the reaction ScCpCl* → ScCl* + (Cp)* on Al/Sc-terminated Al3Sc(111) by rev-vdW-DF2 (remark: DFT didn't follow the whole path) -> scandium-carbon distance in the activated complex (bond being broken) 4.20 Å, magnitude of the imaginary vibrational wavenumber at the saddle point, slab kept rigid 67 1/cm, total net Bader charge of the adsorbed species in the TS geometry -0.21 e, ZPE difference between transition state and initial state -0.03 eV